Crystal & Case & Method & Remark & log10 diffusivity (m²/s, 25 °C) & log10 diffusivity (m²/s, 100 °C) & log10 diffusivity (m²/s, 400 °C) \\
\hline
excess fluorine atom in a-TaN & without quantum tunnelling, averaged across cells & r2SCAN + harmonic transition-state theory & not checked against measurements; a most stable site has a host atom moved to another place, and a lower one may have been missed; an unconverged hop may be higher; leaves out a cell with no converged saddle; for H in metallic glasses such barriers are mostly above the measured ones; a learned potential made the glass; may be off by several orders of magnitude & -59.1 & -48.6 & -30.0 \\